First-principles data

bare β-Si3N4(0001), Si atom (in C4H9Si; bonded to 4 C) of reacted SiMe4 (split into C4H9Si (on Si) and 3 × H (on N)), coverage 0.67 per nm² by HSE06 ΔSCF on r2SCAN+rVV10 geometries (remark: not checked against measurements; the surface is metastable, as it has a lower form; other products may be lower) → core-level Si 2p3/2 binding-energy shift (relative to Si bonded to 4 C in gaseous SiMe4) 0.47 eV
bare m-HfO₂(001) surface, Si atom (bonded to 4 C) of intact adsorbed SiMe4, surface coverage 0.95 nm⁻² by PBEsol ΔSCF on r2SCAN+rVV10 geometries (remark: not checked against measurements; the surface is metastable, as it has a lower form) → core-level Si 2p3/2 binding-energy shift (relative to Si bonded to 4 C in gaseous SiMe4) -0.02 eV
Ir(111)-(2×2)-O (θ = 1/4, fcc sites), Si atom (bonded to O and 3 C) of intact adsorbed SiMe3(OH), surface coverage 0.98 nm⁻² by RPBE ΔSCF on r2SCAN+rVV10 geometries (remark: not checked against measurements) → core-level Si 2p3/2 binding-energy shift (relative to Si bonded to O and 3 C in gaseous SiMe3(OH), after adding the adsorbate-free surface's work function) -0.06 eV
clean cubic TaN(100) in a distorted geometry, Si atom (bonded to 3 H and N, and to N of the surface) of intact adsorbed SiH3(NiPr2), surface coverage 0.65 nm⁻² by RPBE ΔSCF on r2SCAN+rVV10 geometries (remark: not checked against measurements; the thin slab distorts; the surface is metastable, as it has a lower form; the slab is probably too thin, so it may be 0.4 eV off; at best metastable, as a reacted form is lower) → core-level Si 2p3/2 binding-energy shift (relative to Si bonded to 3 H and N in gaseous SiH3(NiPr2), after adding the adsorbate-free surface's work function) -1.49 eV
a-InGaZnO₄ with OH coverage of 6.9 nm⁻², Si atom (bonded to 2 H and 2 N, and to O of the surface) of intact adsorbed SiH2(NHtBu)2, surface coverage 0.43 nm⁻² by PBEsol ΔSCF on r2SCAN+rVV10 geometries (remark: not checked against measurements; one small patch, and a learned potential made the glass; the surface is metastable, as it has a lower form; a bond of the surface opens) → core-level Si 2p3/2 binding-energy shift (relative to Si bonded to 2 H and 2 N in gaseous SiH2(NHtBu)2) -0.83 eV